First-principles data

compound; symmetry; system; theory; remark; result
amorphous In-Ga-Zn oxide (In:Ga:Zn = 3:1:2); -; "In atom (bonded to 6 O; 2.79 Å from the defect) at an O vacancy holding one H (charge -1; as H on metal; the missing O was bonded to 3 In and 1 Zn; nearest metals In at 1.7 Å, In at 2.1 Å, In at 2.5 Å, In at 2.7 Å and Zn at 3.7 Å)"; r²SCAN; "not checked against measurements; a learned potential made the glass; it may ionize in a larger cell; metals trap two of the electrons, and in HSE06 such forms are almost never as stable as charge +1; without the cell's charged background, about 0.2 eV higher per unit of positive charge; with the core hole its sign may differ"; "initial-state In 1s binding energy relative to the average for indium in the defect-free film -0.12 eV; In 1s binding energy shift in the initial-state approximation, relative to the same atom without the defect 0.43 eV"
4H-silicon carbide; -; C_i-O_i pair, 4H polytype, charge +1, spin 1/2, about Cs symmetry, nucleus: C with 4 Si at 1.79 to 1.91 Å, 2.85 Å from the atom with the most spin, mean of 2 alike; HSE; -; "smallest-magnitude principal value of the ¹³C hyperfine tensor 20.8 MHz; ¹³C hyperfine principal value A2 (intermediate in magnitude) 21.3 MHz; largest-magnitude principal value of the ¹³C hyperfine tensor 30.5 MHz; core spin-polarisation contribution to the ¹³C Fermi contact term -2.71 MHz"
an O vacancy near the interface of amorphous Al2O3 on amorphous InGa3Zn2O8; -; 0.3 Å into the amorphous InGa3Zn2O8 from interface 1, at a site bonded to 1 Al + 1 Ga + 1 Zn; HISS; "one site in one model; shallow levels aren't counted; includes a wider rearrangement of the stack; a lower structure may be missing"; "equilibrium trap charge state with EF at Ev of a-InGa3Zn2O8 2 e; most stable charge state when EF lies at the CBM of a-InGa3Zn2O8 0.00 e"
amorphous Al2O3 on amorphous InGaZnO4; -; "O atom (bonded to 3 Al at 1.77 to 1.80 Å; 2.7 Å from the defect's centre; 1.5 Å into the amorphous Al2O3 from the interface) at an O vacancy with added N (charge +1; 0.1 Å into the amorphous InGaZnO4 from the interface) in a stack"; PBEsol ΔSCF on HSE06 geometries; "atoms' shifts narrowly missed their lab check; one small model of the interface; includes a wider rearrangement of the stack"; "O 1s core-level shift (CLS) referenced to the same atom in the defect-free cell 0.50 eV; initial-state contribution to the O 1s core-level shift relative to the same atom without the defect 0.49 eV; final-state relaxation contribution to the O 1s BE shift vs. the same atom with no defect 0.01 eV"
perovskite SrTiO3 with 5 Zr for Ti in 8 formula units; -; one quasi-random cell, stress-free, space group P1, pseudocubic axes a ≤ b ≤ c; GGA-PBEsol; not checked against measurements; "a 4.018 angstrom; unit-cell dimension b 4.020 angstrom; length of lattice vector c 4.026 angstrom; volume per formula unit 65.02 Å³; mean octahedron–anion–octahedron bond angle 159.8 deg; maximum deviation of the cell angles from 90° 0.1 deg"
C; Fd-3m; As on C's site next to interstitial H, in its lowest form at each charge; HSE; the pair may not be bound; "ΔV_rel (q = +1, EF = EV) 15.7 Å³; relaxation volume of the defect with charge +1, electron chemical potential at the CBM 16.6 Å³; min. slope of formation energy vs. (001) biaxial tensile strain across orientational variants of the defect, q = +1, EF = VBM -848 meV/%; maximum dE_f/dε over defect orientations for biaxial tensile strain in the (001) plane, q = +1, EF at the VBM -741 meV/%; strain derivative of the defect formation energy for uniaxial stress along [110] (tensile strain positive), charge state +1, EF at the VBM, minimum over defect orientations -534 meV/%; max ∂E_form/∂ε for [110] uniaxial stress, tension positive, maximum taken over orientations, charge state q = +1, εF = VBM -306 meV/%"
gas-phase dissociative ionization e⁻ + NiMe → Ni + CH3⁺ + 2 e⁻; -; -; ωB97M-V//ωB97X-D3(BJ); "not checked against measurements; the double hybrid and the other functionals disagree"; thermodynamic threshold energy at 0 K 12.36 eV
GaCl3 adsorbed on hydroxylated monoclinic ZrO2(-111) with 4.5 × 10¹⁴ bridging OH per cm²; -; intact molecule, surface coverage 0.75 nm^-2; r²SCAN+rVV10; a bond of the surface opens; "shortest Cl_ads–Zr_surf bond distance 2.73 angstrom; shortest Ga_ads–O_surf bond distance 1.89 angstrom; closest H···Cl hydrogen-bonding contact, surface O-H as donor 2.38 angstrom; largest change in Ga–Cl bond distance upon adsorption 0.206 angstrom"
the reaction SiBr2Cl2* → SiBr2Cl* + Cl* on Si-terminated NbSi2(10-12); -; -; rev-vdW-DF2; "this method missed its lab check; a lower path, on which other bonds change too, may exist"; "energy barrier for the surface reaction from the adsorbed initial state 0.37 eV; ETS relative to the gas-phase reactant -0.10 eV"
reactant complex (RC) for HfI4 + Si(CH3)(OSiH3)3 → Hf(CH3)I3 + SiI(OSiH3)3 in the gas phase; -; "singlet; second reactant: a molecular model of a methyl; surface modeled: a low-k organosilicate"; ωB97X-D3(BJ); -; "r_Hf–I (bond cleaved in the reaction) 2.73 angstrom; Mayer bond order of the Hf–I bond broken in the reaction 1.12; r_Si–C (bond cleaved in the reaction) 1.85 angstrom; Mayer bond order of the Si–C bond broken in the reaction 1.14; Hf-C internuclear distance for the bond formed in going from reactants to products 3.15 angstrom; Hf–C Mayer BO (bond made in the reaction) 0.15"
cyclic adsorbate cyclo[CCCHCHCHCH] on a Ru(10-11) slab; -; -; RPBE//rev-vdW-DF2; the same calculation in rev-vdW-DF2 missed its lab check; E_form using CH4 gas and H2 gas as references 6.99 eV
gaseous Hf(OMe)4(AsH3)⁻; -; doublet, rearranged, anion of: (arsine)tetramethoxohafnium; ωB97X-D3(BJ); -; "q_Hirshfeld(Hf) 0.64 e; Hirshfeld ρs(Hf) 0.15"
amorphous InGaZnO4 of low density (5.53 g/cm³); -; "Zn atom (bonded to 4 O; 3.95 Å from the defect) at an O vacancy holding one H (charge +1; as H on metal; the missing O was bonded to 3 In and 1 Ga; nearest metals Ga at 1.9 Å, In at 2.3 Å, In at 2.4 Å, In at 2.5 Å and In at 3.0 Å)"; HSE06 on r²SCAN geometries; "such values missed their lab check; a learned potential made the glass"; C_Q (e²qQ/h) of ⁶⁷Zn -25.2 MHz
O interstitial in amorphous In-Ga-Zn-O (In:Ga:Zn = 1:1:2); -; at a site where it rests at charge 0 as a peroxide ion, with O bonded to In at 2.17 Å, Zn at 2.25 Å, In at 2.31 Å, and O bonded to Zn at 1.95 Å, In at 2.12 Å, Fermi level at the conduction band minimum, against ½O2; DD-PBE0; "a learned potential made the glass; not checked against measurements, and a related check on crystals missed; one site in one model"; "ΔEf (charge 0) 1.04 eV; ΔEf (charge -2) -2.21 eV"
gas-phase reaction PbBr3 → PbBr2 + Br; -; -; ωB97M(2)//PBE0-D3(BJ); -; bond dissociation enthalpy (BDE) at 298 K 73.6 kJ mol⁻¹
amorphous In-Ga-Zn oxide (In:Ga:Zn = 4:2:3); -; "In atom (neighbours O at 2.07, 2.09, 2.14, 2.24 and 2.28 Å; nearest metal In at 3.23 Å; 2.23 Å from the defect) at an O vacancy holding one H (charge 0; as H on metal; the missing O was bonded to 1 In, 1 Ga and 2 Zn; nearest metals In at 1.7 Å, In at 2.2 Å, In at 2.3 Å, Zn at 2.9 Å and Ga at 3.4 Å)"; HSE06 on r²SCAN geometries; "a learned potential made the glass; this form is never the stable one in HSE06"; "s contribution to the local spin moment in the PAW sphere 0.003 electrons; spin-up minus spin-down p occupancy of the atom's PAW sphere 0.005 electrons; local d spin magnetization in the PAW sphere 0.006 electrons"
amorphous In-Ga-Zn oxide (In:Ga:Zn = 5:1:3); -; "O atom (bonded to 3 In and 1 Zn; 2.83 Å from the defect) at an O vacancy holding one H (charge +1; as H on metal; the missing O was bonded to 3 In and 1 Zn; nearest metals In at 2.0 Å, In at 2.2 Å, Zn at 2.2 Å, In at 2.7 Å and In at 3.5 Å)"; HSE06 on r²SCAN geometries; "such values missed their lab check; a learned potential made the glass"; C_Q(¹⁷O) -1.84 MHz
the gas-phase reaction RuOF → RuO + F; -; -; RPBE//PBE0-D3(BJ); "not checked against measurements; a ground state's spin is unsure; spin-orbit coupling is treated only roughly"; reaction enthalpy at 298 K 459.6 kJ mol⁻¹
amorphous SiO2 with 4.1 OH per nm²; -; "reaction [CHO2]* + Hf(NMe2)4 → NMe2* + [CHO2]Hf(NMe2)3 (Hf(NMe2)4 = tetrakis(dimethylamido)hafnium) at a full inhibitor layer of HCOOH (bound by HCOOH + OH* → CHO2* + H2O; 4.1 per nm²), less one molecule per cell,, 1.45 nm² cell"; optB88-vdW//r²SCAN+rVV10; "not checked against measurements; one patch of a glass that a learned potential made; the slab has a lower form"; "ΔE_rxn (separated reactants → adsorbed products) -1.81 eV; reaction energy including product desorption, relative to the separated reactants -0.95 eV"
β-Si3N4; P63/m; interstitial H next to interstitial O, charge +1, atom: Si with 4 N at 1.69 to 1.89 Å, 2.4 Å from the defect; r²SCAN ΔSCF; "such values missed their lab check; the frozen core may make Si's shifts 10 to 20% too large"; "Si 2p core-level shift relative to the perfect crystal 1.03 eV; initial-state Si 2p binding-energy shift with respect to the pristine crystal 1.10 eV; ΔEB(Si 2p) due to final-state effects (vs. the pristine host) -0.07 eV"
wurtzite-type Al0.67Sc0.33N with lanthanum substituted on 16.7% of the cation sites; -; biaxially strained (0%) (0001) film, single Al24Sc16La8N48 SQS, coherent polarization reversal through the layered hexagonal phase; r²SCAN; "the same calculation in r2SCAN+rVV10 missed its lab check; real films switch at far lower fields"; "intrinsic coercive field from max. dE/dP along the path, forward switching 25.1 MV/cm; intrinsic coercive field from the maximum slope of the switching path, backward 24.5 MV/cm"
the aqueous cleavage of the Ga-N bond of Ga(OH)2(H2O)-NH2 (a cluster model of GaN) by HF; -; 3 further explicit waters, etchant at 1 mol/L, a path on which the metal first binds the new group; LC-ωPBE-D3(BJ)/SMD//B3LYP-D4; "this method missed its lab check; includes the metal's uptake of water; the metal may hold too few waters"; "ΔG of the reactant complex vs. separated reactants (25 °C) 16.3 kJ mol⁻¹; Gibbs activation energy ΔG‡ of TS1 measured from the separate reactants (3 H transfers with formation of the Ga-F bond, 25 °C) 27.1 kJ mol⁻¹; relative Gibbs energy ΔG of the intermediate (bond uncleaved, incoming non-water group bound to the metal, 25 °C, separated reactants as zero) -6.1 kJ mol⁻¹; free energy of the second transition state (Ga–N bond breaking) relative to the isolated reactants at 25 °C 39.0 kJ mol⁻¹; G(product complex) − G(separated reactants) at 25 °C -8.9 kJ mol⁻¹"
gas-phase reaction Al(CH3CH(CH3)O)(CH3)2 + Si(OCH3)(OSiH3)3 → Al(OSi(OSiH3)3)(CH3CH(CH3)O)(CH3) + C2H6; -; "second reactant: a molecular model of a methoxy group; surface modeled: silica"; PBE0-D3(BJ)//ωB97X-D3(BJ); not checked against measurements; enthalpy of the singlet transition state relative to the separated reactants at 298 K 145.7 kJ mol⁻¹
the gas-phase dissociative electron attachment e⁻ + MoS3 → MoS2⁻ + S; -; -; B2GP-PLYP-D3(BJ)//ωB97X-D3(BJ); not checked against measurements; thermodynamic threshold energy at 0 K 2.41 eV